Simulation summary

| compound | symmetry | system | functional | result |
|---|---|---|---|---|
| intermetallic ScRuPtSn | I-4m2 | Sb substitutional on Sn, site fraction 1/8 | DFT-r2SCAN | lattice constant a 4.298 Å; lattice constant c 7.261 Å; mean distance from the doped site to its 12 nearest neighbours 2.889 Å; change in volume per atom 0.066 % |
| intermetallic Mn3Co | - | (0001)-oriented film, thickness of about 8 Å, with substitution of the outermost Co by Ni | DFT (LDA) | density of states within about 0.2 eV of the Fermi level 1.153 states/eV per atom |
| In6PSb5 | C2 | (100) surface, 20.4 Å film | MS-PBEl | electron affinity 4.18 eV |
| intermetallic ScPdAg(010) | Cmcm | 13.7 Å thick layer | DFT-PBEsol | calculated band gap 0.00 eV |
| intermetallic NbIr4Al5(110) | P4/mmm | 6.3 Å thick layer | DFT-HSE06 | density of states within about 0.2 eV of the Fermi level 0.472 states/eV per atom |
| intermetallic Ta2Rh5Ni | Pbam | neutral vacant Rh site (site 3 of 3), 32-atom supercell, elemental reference states | MACE-MPA-0 (machine-learned potential) | formation energy 2.71 eV |
| HfV3In2C2 (hafnium vanadium indium carbide) | P3m1 | Mo substitutional on vanadium (site 3 of 3), site fraction 1/12 | optB88-vdW | density of states within about 0.4 eV of the Fermi level 0.657 states/eV per atom |
| La2CoSiGe | Cm | - | DFT-r2SCAN | density 6.387 g/cm³; mean distance to the nearest neighbour 2.629 Å; lattice constant a 11.16 Å; lattice constant b 4.182 Å; lattice constant c 10.98 Å; β of the conventional cell 117.4 ° |